Simulation summary

At the LDA level, WC-type zirconium monotelluride shows an electronic DOS in a window of about ±0.4 eV centered on the Fermi energy of 0.308 states/eV per atom.